DFT results

When a free-standing 2D crystal of monoclinic ordered W₀.₅Mo₀.₅SSe [Pm, No. 6] (1-layer-thick film) is calculated with HSE06@PBE (remark: doubtful), the ionization energy is 6.0 eV. We ran PBE on pyrite-type PtSb2 [Pa-3] and found that its density of states within about 0.4 eV of the Fermi level is 0.200 states/eV per atom. When the (001) surface plane of monoclinic PbSeO₃ (lead selenite) [P2₁/m, No. 11] (19.2 Å slab) is calculated with HSE06@PBE (remark: doubtful: the cells may differ in a second way, such as a distortion that only some of them made, so their differences needn't come from the stated change), the ionization energy is 6.6 eV. We ran PET-OMAD-S (machine-learned potential) on YSc3InN5 [Imm2] and found that its lowest optical phonon at the zone centre (negative if imaginary) is 103.8 cm⁻¹. We ran r2SCAN on a (110) film of NbO (about 8 Å thick, with Sb for the outermost Nb) and found that its work function is 3.4 eV. When Al4Ga2As3I3 [Cm] is calculated with LDA (remark: doubtful: it includes the strain energy of another functional's geometry), the energy of mixing from Ga2AsI and Al2AsI in the Cm structure is 3.725 meV/atom. We ran r²SCAN+rVV10 on a free-standing 2D crystal of monoclinic Pt₂SnSe₆ [C2/m, No. 12] (thickness of 2 layers) and found that its ionization energy is 5.4 eV. We ran GFN1-xTB (tight binding) on a neutral S vacancy (site 2 of 7) in WMo3S7Se [P3m1] (48-atom cell) and found that its calculated gap between filled and empty levels is 0.000 eV. When a (110) thin film of InAgYNa (thickness ~8 Å, Zn replacing the outermost In atoms) is calculated with PBE, the mean distance to the nearest neighbour is 3.061 Å, the height between the outermost atoms is 5.476 Å and the distance from a replaced site to the nearest atom of the rest of the film is 2.917 Å. We ran PBEsol on Cd substituting for In (site 1 of 3) in Au2In3Sb [R3m] (1 in 12) and found that its substitution energy is 0.0 eV. We ran r2SCAN on silicon on the antimony site (site 3 of 3) in trigonal Al₆PAs₂Sb₃ [P3m1, No. 156] (1 out of 12) and found that its lattice constant a is 4.141 Å, its lattice constant c is 20.47 Å, its mean distance from the doped site to its 4 nearest neighbours is 2.424 Å and its change in volume per atom is -1.217 %. We ran MACE-MPA-0 (machine-learned potential) on rhombohedral GaAlInScO₆ [R3, No. 146] and found that its elastic Debye temperature is 587.7 K. We ran r²SCAN+rVV10 on Ge substituting for C in HfZrC2 [R-3m] (1 in 32) (remark: doubtful: the k-mesh, or the interpolation on it, may be too coarse) and found that its density of states within about 0.4 eV of the Fermi level is 0.091 states/eV per atom. When the (110) surface of Cu [Fm-3m] (13.9 Å film) is calculated with PBEsol, the mean distance to the nearest neighbour is 2.488 Å, the distance between the film's outermost nuclei is 12.46 Å and the shortest distance between two atoms is 2.455 Å. We ran MACE-MPA-0 (machine-learned potential) on rock salt germanium carbide and found that its volume is 11 Å³ per atom. When hexagonal AlSrGe [P-6m2, No. 187] is calculated with LDA, the density of states within about 0.4 eV of the Fermi level is 0.414 states/eV per atom. When a (001) thin film of TiSe (titanium monoselenide) (thickness ~9 Å, B replacing the outermost Se atoms) is calculated with r2SCAN, the density of states within about 0.2 eV of the Fermi level is 0.514 states/eV per atom, the spin polarisation near the Fermi level is 31.20 % and the largest spin moment on one atom is 0.787 μB. We ran PBEsol on a free-standing 2D crystal of GaIn₅Se₆ (remark: doubtful) and found that its electron affinity is 4.6 eV. When the (11-20) rhombohedral ordered PbS₀.₆Se₀.₂Te₀.₂ surface [R3m, No. 160] (6.4 Å slab) is calculated with HSEsol, the ionization energy is 4.8 eV. We ran SevenNet-0 (machine-learned potential) on Fe substituting for Al in Al [I4/mmm] (1 in 36) and found that its substitution energy is -0.9 eV. When germanium on the aluminum site (next to 6 Al and 6 Ti) in hexagonal AlNbTiC [P-6m2, No. 187] (+0.5% biaxial strain in the (0001) plane, 1/8 doping) is calculated with LDA, the density of states within about 0.4 eV of the Fermi level is 0.350 states/eV per atom. When trigonal ordered In₀.₂₅Ga₀.₇₅Se₀.₂₅S₀.₇₅ [P3m1, No. 156] is calculated with LDA, the calculated band gap is 0.8 eV. When rhombohedral SnAg₃ [R-3m, No. 166] is calculated with optB86b-vdW, the density of states within about 0.4 eV of the Fermi level is 0.319 states/eV per atom. When the (11-20) rhombohedral ordered AlP₀.₅As₀.₅ surface [R3m, No. 160] (3.9 Å slab) is calculated with LDA (remark: doubtful: it includes the strain energy of another functional's geometry), the surface energy is 0.8 J/m². When Bi substituting for Ti in rutile TiO2 [P42/mnm] (1 in 8) is calculated with PBEsol (remark: doubtful), the net spin moment of the cell is 0.481 μB and the largest spin moment on one atom is 0.091 μB. When a (100) film of MnFeGe4 (about 9 Å thick, with Sn for the outermost Ge) is calculated with PBE, the calculated band gap is 0.0 eV. We ran HSE06 on the (110) surface plane of Si (silicon) (H-passivated thin film, t = 3.8 Å) and found that its ionization energy is 5.5 eV. When a neutral As-on-In antisite (next to 4 As) in In2SbAs [P-4m2] (32-atom cell, from the pure elements) is calculated with PBE, the formation energy is 1.5 eV. We ran PET-OMAD-S (machine-learned potential) on a neutral Pt-on-Se antisite in 1T-PtSe2 [P-3m1] (under +2.4% of biaxial strain in the (0001) plane, 27-atom cell, Se-rich) (remark: doubtful: it includes the strain energy of another functional's geometry) and found that its formation energy is 2.8 eV. When a free-standing 2D crystal of InI (indium(I) iodide) is calculated with LDA, the ionization energy is 4.9 eV. We ran MACE-MPA-0 (machine-learned potential) on the (11-20) hexagonal AgAu surface [P-6m2, No. 187] (5.8 Å slab) and found that its surface energy is 0.8 J/m². When a neutral native lithium interstitial in monoclinic Rh₃LiNa₂O₆ [C2/m, No. 12] (36-atom host supercell, chemical potentials taken from the elemental phases) is calculated with MACE-MPA-0 (machine-learned potential), the formation energy is 0.2 eV.